{"compound": "K2PdCd2Cl8", "space_group": "No. 12", "method": "PBEsol", "average distance from the Cd site to its 2 nearest neighbors [Å]": 2.455}
{"compound": "CdSc2CSn", "space_group": "No. 123", "method": "PBEsol", "remark": "doubtful", "average distance from the Cd site to its 2 nearest neighbors [Å]": 2.227}